| Formula | Space group | System | Theory | Remark | a<sub>iso</sub>(²⁷Al) [MHz] | ²⁷Al anisotropic hyperfine constant b (A∥ = a + 2b) [MHz] |
|---|---|---|---|---|---|---|
| wurtzite AlN | P6<sub>3</sub>mc, hexagonal | defect pair of an Y-for-Al substitution and an Y-for-Al substitution, charge -1, spin 1/2, about Cs symmetry, nucleus: Al with 4 N at 1.79 to 1.92 Å, 3.28 Å from the atom with the most spin | DD-PBE0 on HSE06 geometries | the isotropic part lacks core polarization | 10.8 | 0.48 |
| corundum (Al<sub>2</sub>O<sub>3</sub>) | - | defect pair of an Y-for-Al substitution and an Y-for-Al substitution, charge +1, spin 1/2, about C1 symmetry, nucleus: Al with 6 O at 1.82 to 2.01 Å, 2.01 Å from the atom with the most spin | r2SCAN on HSE06 geometries | the isotropic part lacks core polarization | -11.9 | 1.60 |
| zircon-type HfSiO<sub>4</sub> | - | defect pair of a Ti-for-Hf substitution and an Al-for-Si substitution, charge +2, spin 3/2, about C1 symmetry, nucleus: Al with 4 O at 1.69 to 1.81 Å, part of the defect, 1.81 Å from the atom with the most spin | r2SCAN on HSE06 geometries | the isotropic part lacks core polarization | -14.6 | -0.37 |